Compound & Symmetry & System & Theory & Remark & ΔE$_{sub}$ [eV] \\
\hline
BaLaAuTe$_3$ & Cmcm & Mn at the Au position (Mn$_{Au}$), substituted fraction x = 1/6 & r2SCAN & - & 0.13 \\
MgPb$_7$Se$_8$ & P-1 & Sn at the Pb position (Sn$_{Pb}$) (site 3 of 4), substituted fraction x = 1/14 & HSE06 & doubtful: it includes the strain energy of another functional's geometry & 0.43 \\